Computed values

ZnSnSb2 in R3m, (11-20) surface, 6.7 Å film
functional: GGA-PBEsol
surface energy: 0.52 J/m²